Simulation summary

PBE predicts that Hf substituting for Y (Hf_Y) in hexagonal Ga4YLi (space group P-6m2) (16.7% Hf doping) (remark: doubtful) has an electronic DOS in a window of about ±0.4 eV centered on the Fermi energy of 0.190 states/eV per atom.

rev-vdW-DF2 predicts that a neutral S monovacancy (V_S) (next to 3 Mo) in hexagonal MoTiS4 (space group P-6m2) (supercell size: 24 atoms) has an electronic DOS in a window of about ±0.4 eV centered on the Fermi energy of 0.333 states/eV per atom.

vdW-DF-cx gives a neutral Cu-on-Al antisite (next to 8 Al, 1 Cu and 5 Ni) in Ni2CuAl3 (space group P4mm) (24-atom cell) an electronic DOS in a window of about ±0.4 eV centered on the Fermi energy of 0.360 states/eV per atom.

vdW-DF-C09 predicts that Au substituting for Cu (Au_Cu) in cubic CuMg3O4 (space group Pm-3m) (1 out of 4) has an electronic DOS in a window of about ±0.4 eV centered on the Fermi energy of 0.144 states/eV per atom.

PBEsol predicts that Cr substituting for Fe (Cr_Fe) in tetragonal FeLiP (space group P4/nmm) (25% Cr doping) has an electronic DOS in a window of about ±0.4 eV centered on the Fermi energy of 0.670 states/eV per atom, a spin polarisation in the vicinity of the Fermi level of -24.36 %, a total magnetization of the cell of 1.697 μB and a highest spin moment of any atom of 0.543 μB.

PBEsol gives Hf3Ti3NiAl2 (space group Amm2) an electronic DOS in a window of about ±0.4 eV centered on the Fermi energy of 1.018 states/eV per atom.

r2SCAN predicts that Ga substituting for Si (Ga_Si) (next to 4 Si and 4 Zr) in orthorhombic ZrSi2 (space group Cmcm) (doped at 1 in 20, biaxially strained by +1.2% in the (001) plane) has an electronic DOS in a window of about ±0.4 eV centered on the Fermi energy of 0.202 states/eV per atom.

MS2 predicts that orthorhombic TiWMoHfO8 (space group Pmmm) has an electronic DOS in a window of about ±0.4 eV centered on the Fermi energy of 0.350 states/eV per atom, a spin polarisation in the vicinity of the Fermi level of 49.98 % and a highest spin moment of any atom of 1.870 μB.